Calculated properties

rev-vdW-DF2 run on solid Ag2(C10H19N2)2 (C10H19N2 has SMILES CC(C)(C)N=C1CCC(C)(C)[N-]1), molecular solid, space group: P21/c, formula units per primitive cell: 2 finished: lowest optical phonon frequency at Γ = 25 1/cm
r2SCAN+rVV10 run on 4H-SiC(000-1), with one H on each top C atom, after adsorbing 1.0 O per nm², 0.98 nm² cell (remark: a rebuilt layer, which a real surface needn't reach; on the hexagonally stacked one of this polytype's two terraces) finished: average Bader charge on added O atoms coordinated to 3 Si = -1.71 e, average O–Si bond length of added O bonded to 3 Si = 1.850 angstrom
optB88-vdW//rev-vdW-DF2 run on the reaction CoH(PF3)4* → Co(PF3)4* + H* on Si-terminated CoSi2(111) precovered with 4.7 I per nm², 1.49 nm² cell (remark: the same calculation in rev-vdW-DF2 missed its lab check on clean surfaces' barriers) finished: activation energy from the adsorbed reactant = 0.67 eV, saddle-point energy with respect to the gaseous reactant = -0.01 eV, transition-state destabilization relative to the clean surface, both energies referenced to the gas (positive = less stable) = -0.15 eV
HSE06 ΔSCF on r2SCAN+rVV10 geometries run on clean (10-10) surface of AlN, surface Al atom (bonded to H and 3 N; level with the adsorbate-free surface's top heavy atom) beside intact adsorbed SiHCl3, coverage = 1.08/nm2 (remark: its lab check passed, but had no case like this; partly dissociated, with a bond stretched by over 18%; at best metastable, as a reacted form is lower) finished: EB(Al 2p3/2) − EB(substrate Al 2p3/2) = 1.24 eV
DD-r2SCAN run on alpha-quartz SiO2 [P3221], interstitial B, net spin 0 μB at charge +1 and 1 μB at charge 0, in a metastable form at charge 0 (remark: one charge is never the lowest (negative U); such values missed their lab check) finished: vertical photoionisation energy for electron release from charge state 0 = 4.01 eV, vertical photoluminescence energy for hole capture at charge 0 = 6.57 eV
ωB97M-V/C-PCM//B3LYP-D4 run on the aqueous cleavage of the Si-N bond of Si(NH2)2(OH)-N(SiH3)2 (a cluster model of silicon nitride) by H3PO4 with H3O⁺, 3 further explicit waters, etchant at 1 mol/L, its parts already together, associative path (remark: this method missed its lab check; in ωB97M-V/SMD it lies below a neighboring minimum, so is no barrier from that side) finished: free energy of the Si–O bond-forming transition state TS1 relative to the isolated reactants at 25 °C = -9.5 kJ/mol
PBEsol run on hydroxylated α-Al2O3(0001), with 15.3 bridging OH per nm², band of the O-C stretch of CH3 bonded to O (2 modes per cell) at the reacting site after the step O-H* + SiPh(OMe)3 → O-SiPh(OMe)2* + MeOH, 1.4 nm² cell (remark: not checked against measurements; the product may have lower forms; rough, from few k-points) finished: in-plane IR intensity per cell (x + y) = 370 km/mol
PBEsol + non-self-consistent spin-orbit coupling on rescaled r2SCAN geometries run on tetragonal Si2W [I4/mmm], free-standing (110) nanofilm (thickness 1.14 nm), 5 atomic layers thick, top surface covered by an ordered chlorine overlayer at 5.6 atoms nm⁻², T = 300 K, current ∥ [1-10] (remark: not checked against measurements) finished: ballistic electrical conductance per unit width with a rigid -0.2 eV shift of the Fermi level = 5.47 G₀/nm, ballistic electrical conductance per unit width with a rigid -0.1 eV shift of the Fermi level = 5.73 G₀/nm, ballistic electrical conductance per unit width with a rigid +0.1 eV shift of the Fermi level = 5.44 G₀/nm, ballistic electrical conductance per unit width with a rigid +0.2 eV shift of the Fermi level = 5.76 G₀/nm
HSE06 run on wurtzite GaN [P63mc], Mn on Ga's site next to interstitial F, charge +2, spin 1/2, about Cs symmetry, nucleus: Ga with 4 N at 1.93 to 2.04 Å, 3.24 Å from the atom with the most spin, mean of 2 alike (remark: may be spin-contaminated; the isotropic part lacks core polarization) finished: ⁶⁹Ga isotropic hyperfine coupling = 45.5 MHz, ⁶⁹Ga anisotropic hyperfine parameter b (A∥ = a + 2b) = 1.50 MHz
r²SCAN run on a-InGaZnO (In:Ga:Zn = 2:1:3), O atom (bonded to 1 In, 1 Ga and 2 Zn; 2.80 Å from the defect) at interstitial H (charge -1; as a hydroxyl; nearest metals Zn at 2.3 Å, Zn at 2.4 Å, Ga at 2.7 Å, Zn at 2.9 Å and Ga at 3.0 Å) (remark: such values missed their lab check; a learned potential made the glass; it may ionize in a larger cell; metals trap two of the electrons, and in HSE06 such forms are almost never as stable as charge +1; the sign means little, as η is near 1) finished: C_Q (e²qQ/h) of ¹⁷O = -3.28 MHz, asymmetry parameter of the nuclear quadrupole interaction = 0.92
rev-vdW-DF2 run on HCOO adsorbate on Ir(111) predosed with 1.9 hfac per square nanometre, 1.61 nm² cell, hfac: hexafluoroacetylacetonate finished: adsorbate net charge from Bader charge analysis = -0.42 e, ΔΦ (after minus before adsorption) = -0.20 eV, maximum harmonic vibrational wavenumber of the adsorbate = 2994 1/cm
HSE06 run on diamond (C), Mg-Sn pair (Mg_C–Sn_C), charge -1, spin 1/2, about C1 symmetry, nucleus: C with 4 C at 1.47 to 1.57 Å, 2.38 Å from the atom with the most spin finished: isotropic ¹³C hyperfine coupling constant = 17.3 MHz, dipolar ¹³C hyperfine coupling constant T (A∥ = a_iso + 2T) = 1.33 MHz, spin density integrated over the atom's Voronoi cell = 0.014 electrons, local s-channel spin population (PAW-sphere projection) = 0.002 electrons, l = 1 component of the spin population in the atom's PAW sphere = 0.005 electrons
HSE06 on r2SCAN geometries run on non-crystalline In-Zn oxide of metal composition In:Zn = 2:1, In atom (bonded to 6 O at 2.15 to 2.25 Å), quenched structure 7, no defects (remark: such values missed their lab check, which had only other elements; a learned potential made the glass) finished: QCC C_Q for In-115 = -102 MHz
HSE06 on r2SCAN geometries run on non-crystalline Ga-Zn oxide of metal composition Ga:Zn = 1:1, Ga atom (with a share of the trapped electrons; neighbours O at 1.90, 1.91 and 1.91 Å; nearest metal Ga at 2.54 Å; 1.88 Å from the defect) at an O vacancy (charge 0; the missing O was bonded to 3 Ga; nearest metals Ga at 1.5 Å, Ga at 1.9 Å, Ga at 2.1 Å, Zn at 3.2 Å and Zn at 3.6 Å) (remark: such values missed their lab check; a learned potential made the glass; includes a lasting rearrangement of the glass) finished: ⁷¹Ga NMR quadrupolar coupling parameter C_Q = -23.7 MHz, asymmetry parameter of the nuclear quadrupole interaction = 0.49
RPBE run on a 2-atom Mg cluster on Al(111), unreacted with the surface (remark: the same calculation in r2SCAN+rVV10 missed its lab check) finished: relative energy of the upright or heaped isomer with respect to the flat-lying isomer = 0.75 eV
RPBE//rev-vdW-DF2 run on the reaction PF* → F* + P* on Si-terminated Mo5Si3(110) (remark: not checked against measurements) finished: energy change of the surface reaction, each species adsorbed on its own = -1.09 eV
HSE06 run on Hf0.5Zr0.5O2/SiO2 on Si(001), Si atom (bonded to 1 O at 1.59 Å and 2 Si at 2.28 to 2.30 Å; 0.0 Å from the defect's centre; 1.0 Å into the Si from the Si/SiO2 interface at the channel's lower face) at a Si dangling bond (backed by two Si and one O) (charge +1; 1.0 Å into the Si from the Si/SiO2 interface at the channel's lower face) in a stack (remark: one small model of the interface) finished: ground-state intrinsic atomic orbital (IAO) charge on the silicon atom = 0.85 e
TASK run on Si vacancy near the nitrided SiO2/4H-SiC interfaces on both polar faces, 3.8 Å into the 4H-SiC from interface 2, the C face, (000-1), of 4H-SiC against nitrided SiO2, at a site bonded to 4 C (remark: one site in one model; the defect moves or rebonds away from this site; the same calculation in HSE06 missed its lab check) finished: effective correlation energy U for defect charge q = -1 = 1.14 eV
r²SCAN run on O vacancy near the HfO2/SiO2/Si0.75Ge0.25(001) interface (Si0.75Ge0.25 strained to Si), 2.6 Å into the amorphous SiO2 from interface 1, the upper (001) face of Si0.75Ge0.25 against SiO2, total charge 0, reaction: among the atoms of Si-Si + a free H atom, a step that breaks Si-H and forms Si-Si and Si-H (remark: one path at one site in one model; the start was held apart, and is no minimum; not checked against measurements) finished: initial-state energy relative to the neutral site and a free H atom = -0.67 eV
HSE06 run on MgO [Fm-3m], S migration by the interstitial mechanism, path: the lowest for long-range travel within one plane, charge +2 (remark: not checked against measurements) finished: activation barrier for hopping = 0.62 eV
r2SCAN+rVV10 on rescaled r2SCAN geometries run on hexagonal AlCTi2 [P6_3/mmc], interstitial P diffusion (remark: not checked against measurements) finished: diffusion barrier in the (001) plane without zero-point correction = 0.44 eV, migration energy Em within the (001) plane including r2SCAN ZPE = 0.42 eV
binary-encounter-Bethe (BEB) theory on G0W0 levels//ωB97X-D3(BJ) run on gaseous AlCpH, name: (cyclopentadienyl)hydridoaluminium (remark: not checked against measurements) finished: Maxwell-averaged electron ionisation rate coefficient ⟨σv⟩ at Te = 2 eV = 1.3e-15 m³/s, Maxwell-averaged electron ionisation rate coefficient ⟨σv⟩ at Te = 3 eV = 6.8e-15 m³/s, Maxwell-averaged electron ionisation rate coefficient ⟨σv⟩ at Te = 5 eV = 3.2e-14 m³/s, Maxwell-averaged electron ionisation rate coefficient ⟨σv⟩ at Te = 10 eV = 1.3e-13 m³/s
harmonic transition-state theory on r2SCAN+rVV10//rev-vdW-DF2 run on W(c-CCHCHCHCHCH)* → W* + c-CCHCHCHCHCH* on W(110) (remark: the same calculation in rev-vdW-DF2 missed its lab check on barriers) finished: log10 kb (s⁻¹ per site, unit coverages) at 300 °C = 8.9
ωB97M-V/SMD//B3LYP-D4 run on aqueous oxidation of the Si-P bond of SiH2(OH)-PH2 (a cluster model of phosphorus-doped silicon) by H2O2 with F⁻, 3 additional explicit water molecules, 1 M preassociated etchant, stepwise oxidation (remark: this method missed its lab check) finished: ΔEel(separated reactants → reactant complex) = -41.2 kJ/mol, TS1 electronic energy relative to infinitely separated reactants (Si-O bond forming, H transferring) = 5.1 kJ/mol, electronic energy ΔE of the addition intermediate referenced to the free reactants = 3.1 kJ/mol, electronic energy of the second transition state relative to the separated reactants (P-O forms, Si-P breaks, O-O breaks and 2 H transfers) = 36.0 kJ/mol, relative electronic energy of the product complex (separated reactants set to zero) = -457.3 kJ/mol
HSE06 on r2SCAN geometries run on amorphous In-Ga-Zn oxide (In:Ga:Zn = 2:1:1), Ga atom (neighbours O at 1.83, 1.83 and 1.91 Å; nearest metal In at 2.97 Å; 1.81 Å from the defect) with the most spin in its sphere at an O vacancy with one H 3.2 Å away (charge 0; as H on metal; the missing O was bonded to 2 Ga and 1 Zn; the metals nearest to the vacant site are Ga at 1.8 Å, In at 1.9 Å, Zn at 1.9 Å, Ga at 3.2 Å and Ga at 3.3 Å) (remark: a learned potential made the glass; this form is never the stable one in HSE06) finished: l = 0 component of the spin population in the atom's PAW augmentation sphere = 0.088 electrons, p contribution to the atom's net spin in its projector augmented-wave (PAW) sphere = 0.103 electrons, d-orbital spin population in the atom's PAW sphere = 0.009 electrons
r2SCAN on r2SCAN+rVV10 geometries run on hydroxyl-covered monoclinic HfO2(-111) with OH densities of 2.3 nm⁻² (terminal) and 2.3 nm⁻² (bridging), surface O atom (bonded to Hf, and to Zr of the adsorbate; accepting an H bond from O; level with the adsorbate-free surface's top heavy atom) beside the adsorbed product of the step O-Zr(C5H5)(NMe2)2* + H2O → O-Zr(C5H5)(NMe2)(OH)* + HNMe2 (earlier: ZrCp(NMe2)3 binds at O-H and loses NMe2 as HNMe2), coverage = 0.76/nm2 (remark: the product may have lower forms) finished: ground-state q_Bader(O) = -1.24 e, final-state partial charge on O from Bader analysis, including the charge of the core hole = -0.77 e
PBEsol on rescaled r2SCAN geometries run on cubic HfN [Fm-3m], I in an interstitial position, lowest-energy site, I kicks out N and occupies its site, I coordinated by 6 Hf and 12 N, host N displaced off-lattice, I referenced to gas-phase I2 (remark: not checked against measurements; the lowest interstitial has a host atom off its site, which may take a high barrier to reach; the small cell strains the interstitial, raising its energy) finished: solution energy without ZPE correction = 13.93 eV, ZPE-corrected solution energy (ZPE from r2SCAN) = 13.96 eV
HSE06 on r2SCAN geometries run on a-InGaZnO (In:Ga:Zn = 5:1:3), In atom (bonded to 5 O at 2.09 to 2.23 Å), quenched structure 6, no defects (remark: such values missed their lab check, which had only other elements; a learned potential made the glass) finished: QCC C_Q for In-115 = 246 MHz
HSE06 run on zinc-blende ZnSe [F-43m], Se on Zn's site, net spin 1 μB at charge +1 and 0 μB at charge 0 finished: mass-weighted atomic displacement between the relaxed +1 and 0 charge states = 4.19 amu^½ Å, max. atomic displacement, +1/0 = 0.35 angstrom
PBEsol run on bare Ru(0001) surface, band of the skeletal bend at CH bonded to two C and Ru (mixed with the skeletal bend at Ru bonded to two C and 9 Ru; bend of CH bonded to two C and Ru; the higher in wavenumber of 2 such; one mode per cell) at the reacting site before the step C5H5* → C5H4* + H* (earlier: Cp is adsorbed alone), lateral cell size 1.0 nm² (remark: such values missed their lab check in r2SCAN+rVV10) finished: harmonic wavenumber = 738 1/cm
HSE06 (relaxed in HSE06) run on O vacancy in amorphous In–W–O with a cation ratio In:W of 5:1, site mean, EF set to the CBM, μ = ½E(O2) (remark: a learned potential made the glass; not checked against measurements; single trapped electrons weren't searched, and may be lower in hybrids; at some sites another trap is over 1 eV lower) finished: defect formation energy E^f[X^q] for q = 0 = 3.51 eV
r2SCAN ΔSCF run on cubic BN [F-43m], C-Mg pair (C_B–Mg_B), charge -2, atom: N with 1 C at 1.41 Å, 2 B at 1.50 to 1.52 Å and 1 Mg at 1.82 Å, 1.4 Å from the defect (remark: such values missed their lab check) finished: N 1s core-level binding energy shift from the defect-free crystal = -1.66 eV, initial-state term of ΔEB(N 1s) (defective minus perfect crystal) = -1.87 eV, screening contribution to the N 1s binding-energy shift with respect to the pristine crystal = 0.21 eV